DFT results

Formula, Symmetry, Case, Method, Result
BInN2, "P-4m2, tetragonal", external pressure of 1.5 GPa, r2SCAN meta-GGA, lattice parameter a 2.926 Å; unit-cell edge length c 4.653 Å; mass density 6.404 g/cm3; avg. NN distance rNN 1.780 Å; smallest first-neighbour distance of nitrogen 1.670 Å; distance from N to its farthest first-shell neighbor 1.670 Å
NbRh4Ta3, "I4/mmm, tetragonal", -, MS1, V/N 15 Å³/atom
IrMo2Zn, "P4/mmm, tetragonal", same cell size and shape as Fe2IrZn, DFT-LDA, computed energy band gap 0.0 eV
As2BRb3, "C2/c, monoclinic", external pressure of 4.5 GPa, evGW@r²SCAN, computed lowest direct band-gap energy E_dir 3.238 eV
AlGa3Mg2O8, "R3m, rhombohedral", -, AM05, direction-averaged hole mass mh (harmonic mean) 1.454 m_0
TiSiO4, F-43m, -, r²SCAN0, computed energy band gap 7.1 eV
Li2NaP, "R3m, rhombohedral", -, DFT (PBEsol), incompressibility 26 GPa
BaGeIn2Mg, "Imm2, orthorhombic", -, HSE12s, computed energy band gap 0.0 eV